Calculations on monoclinic Zr<sub>3</sub>Pd<sub>7</sub>Si<sub>4</sub> (zirconium palladium silicide) in C2/m, #12 with r2SCAN yield a Drude plasma energy ħΩ_p of 2.44 eV, a √⟨v_F²⟩ of 2.70 ×10⁵ m/s, a ρλ of 24.2 ×10⁻¹⁶ Ω m², a minimum plasma energy ħω_p of 2.23 eV, a largest principal plasma frequency of 2.62 eV and a product of resistivity and electron mean free path along the most favourable axis of 21.3 ×10⁻¹⁶ Ω m².
Calculations on monoclinic Sc<sub>4</sub>AuAsTe<sub>2</sub> in P2/m, #10 with r2SCAN yield a Drude plasma energy ħΩ_p of 2.63 eV, a √⟨v_F²⟩ of 3.07 ×10⁵ m/s, a ρλ of 23.5 ×10⁻¹⁶ Ω m², a minimum plasma energy ħω_p of 2.36 eV, a largest principal plasma frequency of 2.83 eV and a product of resistivity and electron mean free path along the most favourable axis of 20.5 ×10⁻¹⁶ Ω m².
With r2SCAN, we obtain for orthorhombic Sc<sub>6</sub>Fe<sub>2</sub>Co intermetallic in Immm, #71 a Drude plasma energy ħΩ_p of 1.52 eV, a √⟨v_F²⟩ of 1.53 ×10⁵ m/s, a ρλ of 36.5 ×10⁻¹⁶ Ω m², a minimum plasma energy ħω_p of 1.38 eV, a largest principal plasma frequency of 1.64 eV and a product of resistivity and electron mean free path along the most favourable axis of 31.7 ×10⁻¹⁶ Ω m².
Calculations on tetragonal Mn<sub>2</sub>Pt<sub>9</sub>Bi intermetallic in P4/mmm, #123 with r2SCAN yield a Drude plasma energy ħΩ_p of 3.69 eV, a √⟨v_F²⟩ of 3.61 ×10⁵ m/s, a ρλ of 14.7 ×10⁻¹⁶ Ω m², a minimum plasma energy ħω_p of 3.08 eV, a largest principal plasma frequency of 3.96 eV and a product of resistivity and electron mean free path along the most favourable axis of 13.1 ×10⁻¹⁶ Ω m².